First-principles data

Calculations on BaAg2SnTeS3 (P1) with HSE06+SOC yield an intrinsic carrier concentration at 600 K of 5.7e+13 cm⁻³ and an intrinsic carrier concentration at 900 K of 1e+16 cm⁻³.
Calculations on half-Heusler HoNiBi with HSE06 yield an intrinsic carrier concentration at room temperature of 9.8e+16 cm⁻³, an intrinsic carrier concentration at 600 K of 4.5e+18 cm⁻³ and an intrinsic carrier concentration at 900 K of 2e+19 cm⁻³.
Calculations on ordered Ge0.25Si0.75 (P-4m2) with HSE06+SOC yield an intrinsic carrier concentration at 600 K of 5.4e+15 cm⁻³ and an intrinsic carrier concentration at 900 K of 2.2e+17 cm⁻³.
Calculations on Bi5CuS8 (C2) with r2SCAN+SOC (remark: The undoped crystal's own electrons and holes change the coefficient by 10 μV/K or more up to 10²⁰ per cm³ at 300 K, up to 10²⁰ at 600 K and up to 10²¹ at 900 K, and the second set's often at heavier doping and lower temperature too. Those values, of which some even have their sign reversed, hang on the overlap, and on giving electrons and holes the same relaxation time. r2SCAN can close a real gap. HSE06 gives these bands a gap of 0.32 eV) yield an intrinsic carrier concentration at room temperature of 1.9e+19 cm⁻³, an intrinsic carrier concentration at 600 K of 5.1e+19 cm⁻³ and an intrinsic carrier concentration at 900 K of 9.2e+19 cm⁻³.